pristine Ru(0001), reaction RuCpEt(CO)2 → Ru(C5H5)Et(CO)* + CO* (RuCpEt(CO)2 = dicarbonyl(cyclopentadienyl)(ethyl)ruthenium) at a full inhibitor layer of acetic acid (bound by AcOH → C2H3O2* + ½ H2; 7.6 per nm²), less one molecule per cell,, 1.57 nm² of surface per supercell by rev-vdW-DF2//r2SCAN+rVV10 (remark: not checked against measurements; a structure isn't fully relaxed; from a constrained structure, not a true saddle) -> E_TS − E(separated reactants) 2.29 eV, reaction barrier from the adsorbed state 2.72 eV, TS energy on the inhibited surface relative to that on the uninhibited surface, each at its best site 4.95 eV